First-principles data

With r2SCAN+U and HSE06, we obtain for Li2MnSiO4 (Pmn21) (remark: signs depend on the cell's orientation) a piezoelectric strain constant d15 of -5.5 pC/N, a piezoelectric strain constant d24 of -8.7 pC/N, a piezoelectric strain constant d31 of -4.6 pC/N, a piezoelectric strain constant d32 of -3.5 pC/N and a piezoelectric strain constant d33 of 9.3 pC/N. With r2SCAN+rVV10 and r2SCAN, we obtain for ZnGa$_2$Te$_3$Se (P1, #1) (remark: signs depend on the cell's orientation) a piezoelectric strain constant d21 of -0.7 pC/N, a piezoelectric strain constant d22 of 1.2 pC/N, a piezoelectric strain constant d23 of -0.3 pC/N, a piezoelectric strain constant d24 of 0.2 pC/N, a piezoelectric strain constant d25 of -1.2 pC/N and a piezoelectric strain constant d26 of -0.4 pC/N.